When N_i in Pd8Cu2In [C2/m] is calculated with r2SCAN, the single-atom nitrogen binding energy in the host is -1.73 eV, the volume occupied by a single inserted N atom is 9.7 Å³ and the change in total magnetization of the cell upon insertion of one N atom is 0.00 μ_B.
We ran r2SCAN+rVV10 on MnCr2O8 [C2/m] and found that its largest atomic magnetic moment is 2.38 μ_B, its volume magnetization μ_0M is 0.00 T and its energy by which FM order is favored over the best competing order is -13 meV per magnetic atom.
We ran r2SCAN on the (110) surface of Zr4CN [Imma] (remark: on (110), nearest to Zr) and found that its dissociation barrier of adsorbed H2O (r2SCAN) is 0.11 eV and its E_TS for H2O dissociation in r2SCAN is -0.727 eV.
We ran the Wannier-Mott model (on r2SCAN's masses and permittivity) on In5As3S3 [Pmm2] (remark: by the Wannier-Mott model) and found that its calculated binding energy of the exciton associated with the optical gap is 0.01 eV.
We ran r2SCAN on Zn7Au(O2)8 [P-1] and found that its density is 6.27 g/cc, its energy relative to competing phases is 297 meV per atom and its energy of cohesion is 3.15 eV per atom.
When Mg3V2O8 [C2/m] is calculated with r2SCAN, the elongation of the Wulff polyhedron is 1.19, the flatness of the equilibrium crystal shape is 1.016, the fraction of the Wulff shape covered by the predominant {hkl} family is 34 %, the surface energy weighted by Wulff facet area fractions is 0.94 J/m2, the formation energy of a 5-nanometer particle is -2.752 eV per atom and the Wadell sphericity of the Wulff polyhedron is 0.91.
When CaMg2Sb2 [P-3m1] is calculated with HSE06, the calculated VBM–CBM gap is 1.35 eV.
When Sc6Sn2O [Fm-3m] is calculated with r2SCAN, the net spin moment is 0.50 μB per atom.